Computed values

Calculations on Sb on Cu's site in amorphous Cu50Zr50 (mean over sites) with PBEsol on r2SCAN geometries (remark: not checked against measurements; a learned potential made the glass; only 2 sites gave a value; sites were chosen for an easy hop of the host's atom) yield a defect-pair binding energy with a neighbouring V_Cu (positive: attractive, negative: repulsive) of 0.41 eV.